Simulation summary

Task: estimate the r²SCAN result for ScNiGa in Imma.
Answer: density of states N(E) averaged over approximately E$_{F}$ ± 0.4 eV 0.633 states/eV per atom

Task: estimate the PBEsol result for rhombohedral Ni$_{3}$C.
Answer: density of states N(E) averaged over approximately E$_{F}$ ± 0.4 eV 0.615 states/eV per atom

Q: What does HISS give for a substitutional F impurity at the O site (site 2 of 3) in Sr$_{3}$Cu$_{2}$O$_{5}$ (strontium copper oxide) in Immm (substitution level 1/25)?
A: The density of states N(E) averaged over approximately E$_{F}$ ± 0.4 eV is 0.138 states/eV per atom.

Task: estimate the PBEsol result for InAl$_{5}$P$_{4}$Sb$_{2}$ in P3m1.
Answer: density of states N(E) averaged over approximately E$_{F}$ ± 0.4 eV 0.122 states/eV per atom

Task: estimate the HSE06 result for a neutral C-site vacancy in Y$_{8}$CN$_{3}$ in R$\bar{3}$m (cell size N$_{atoms}$ = 48).
Answer: density of states N(E) averaged over approximately E$_{F}$ ± 0.4 eV 0.567 states/eV per atom

Task: estimate the LDA result for a substitutional Cd impurity at the Li site in Li$_{2}$CuAs (lithium copper arsenide) in P$\bar{3}$m1 (substitution level 1/36).
Answer: density of states N(E) averaged over approximately E$_{F}$ ± 0.4 eV 0.077 states/eV per atom

Q: What does r2SCAN+SOC give for a substitutional Al impurity at the Ga site in Rh$_{2}$Ga$_{2}$Ge (rhodium gallium germanide) in P$\bar{3}$m1 (substitution level 1/12)?
A: The density of states N(E) averaged over approximately E$_{F}$ ± 0.4 eV is 0.468 states/eV per atom.

Q: What does r²SCAN give for Au substituting for Ag (next to 9 Ag and 3 Cu) in Ag2Cu5Al5 in P3m1 (1 in 8)?
A: The density of states N(E) averaged over approximately E$_{F}$ ± 0.4 eV is 0.298 states/eV per atom.

Task: estimate the r2SCAN+SOC result for the neutral H interstitial in Ir-Rh-Ga compound Ir$_{2}$RhGa$_{4}$ in I4/mmm (cell size N$_{atoms}$ = 28).
Answer: density of states N(E) averaged over approximately E$_{F}$ ± 0.4 eV 0.387 states/eV per atom

Q: What does r²SCAN give for the Sr-Ni-Cu compound Sr$_{3}$Ni$_{4}$Cu$_{4}$ in I$\bar{4}$2m (remark: doubtful: the average over energy may be far from the value at the Fermi level itself, and can even change the other way)?
A: The density of states N(E) averaged over approximately E$_{F}$ ± 0.4 eV is 0.746 states/eV per atom.

Task: estimate the MS-B86bl result for the Ta-Ir-Al-Pb compound Ta$_{4}$Ir$_{4}$Al$_{7}$Pb in C2/m (far configuration).
Answer: density of states N(E) averaged over approximately E$_{F}$ ± 0.4 eV 0.354 states/eV per atom

Task: estimate the rVV10 result for ordered Hf$_{0.5}$Zr$_{0.5}$S$_{1.5}$Te$_{0.5}$ in P$\bar{3}$m1.
Answer: density of states N(E) averaged over approximately E$_{F}$ ± 0.4 eV 0.306 states/eV per atom

Task: estimate the optB88-vdW result for Ba2Pt5Si in I4mm.
Answer: density of states N(E) averaged over approximately E$_{F}$ ± 0.4 eV 0.363 states/eV per atom

Q: What does HISS+SOC give for a neutral Nb self-interstitial in LaNbSi$_{3}$ (lanthanum niobium silicide) in P6$_{3}$/mmc (cell size N$_{atoms}$ = 30)?
A: The density of states N(E) averaged over approximately E$_{F}$ ± 0.4 eV is 0.310 states/eV per atom.

Q: What does rMS-RPBEl give for a substitutional Li impurity at the Hf site in Co$_{2}$HfSi$_{2}$ (cobalt hafnium silicide) in I4/mmm (substitution level 1/5)?
A: The density of states N(E) averaged over approximately E$_{F}$ ± 0.4 eV is 0.426 states/eV per atom.

Task: estimate the PBEsol result for a neutral Pd self-interstitial in La-Pd-Bi compound LaPd$_{6}$Bi in P4/mmm (cell size N$_{atoms}$ = 32).
Answer: density of states N(E) averaged over approximately E$_{F}$ ± 0.4 eV 0.393 states/eV per atom